Calculated properties

[r2SCAN] tetragonal CuAl (P4/mmm): elastic modulus c11 = 142 GPa, elastic modulus c12 = 143 GPa, elastic modulus c13 = 126 GPa, elastic modulus c33 = 121 GPa, elastic modulus c44 = 43.6 GPa, elastic modulus c66 = 105 GPa
[r2SCAN] tetragonal Ba₃GaO₄F (I4/mcm): elastic modulus c11 = 115 GPa, elastic modulus c12 = 66.0 GPa, elastic modulus c13 = 60.3 GPa, elastic modulus c33 = 151 GPa, elastic modulus c44 = 47.7 GPa, elastic modulus c66 = 44.9 GPa